Calculated properties

Compound, Method, Remark, Log10 of an upper bound on the high-pressure rate constant in s⁻¹ (200 °C), Log10 of an upper bound on the high-pressure rate constant in s⁻¹ (300 °C), Log10 of an upper bound on the high-pressure rate constant in s⁻¹ (400 °C)
gas-phase reaction CF4 → CF3 + F, a collision-limit estimate on ωB97M-V//PBE0-D3(BJ), not checked against measurements, -41.7, -31.2, -23.8